Simulation summary

ScSbSeTe2, 2D slab | PBE | harmonic mean of the directional hole effective masses: 0.409 m0
LuNbO4 (lutetium orthoniobate) (P-4m2), fixed ScNbO4 cell | r2SCAN (remark: doubtful) | harmonic mean of the directional hole effective masses: 1.460 m0
CSi2N4 (P21/m) | PBEsol | harmonic mean of the directional hole effective masses: 1.018 m0
ZnSeO3 (zinc selenite) (Pbca) | PBE | harmonic mean of the directional hole effective masses: 2.738 m0